Computed values

Compound  Case  Method  Remark  Average Zn bond length [angstrom]  Shortest nearest-neighbour bond length at Zn sites [angstrom]  Zn effective coordination number  Maximum atomic displacement of Zn relative to its ideal position [angstrom]  Average Mg bond length [angstrom]  Shortest nearest-neighbour bond length at Mg sites [angstrom]
rock-salt MgO with 8 Zn for Mg in 16 formula units  one quasi-random cell, stress-free, space group P1  r2SCAN+rVV10  not checked against measurements  2.124  2.106  6  0.01  2.100  2.086